Q: What does TASK give for an O vacancy with added 2 H near the interface of amorphous SiO2 on amorphous InGaZnO4 (3.3 Å into the amorphous InGaZnO4 from interface 1) (remark: one site in one model; shallow levels aren't counted; the passivant doesn't stay bonded at the defect; includes a wider rearrangement of the stack)?
A: The preferred charge state for a Fermi level at the valence band top of amorphous InGaZnO4 is 4 e and the thermodynamically stable charge state for EF at the a-InGaZnO4 CBM is 2 e.

Task: estimate the HSE06 hybrid DFT result for N-decorated O vacancy near the interface of amorphous Al2O3 on amorphous InGaZnO4 (at a depth of 2.4 Å in amorphous InGaZnO4 from interface 1) (remark: one site in one model; shallow levels aren't counted; a nearby site is lower; a lower state of another sort isn't counted; includes a wider rearrangement of the stack; its depth differs with its charge).
Answer: preferred charge state for a Fermi level at the valence band top of amorphous InGaZnO4 3 e and thermodynamically stable charge state for EF at the a-InGaZnO4 CBM -1 e

Q: What does TASK give for oxygen vacancy near the a-HfO2/a-InGaZnO4 interface (at a depth of 6.5 Å in amorphous InGaZnO4 from interface 2, with 1 Ga, 1 In and 1 Zn nearest neighbors) (remark: one site in one model; shallow levels aren't counted; a nearby site is lower; a lower state of another sort isn't counted; a lower structure may be missing)?
A: The preferred charge state for a Fermi level at the valence band top of amorphous InGaZnO4 is 2 e and the thermodynamically stable charge state for EF at the a-InGaZnO4 CBM is 0.00 e.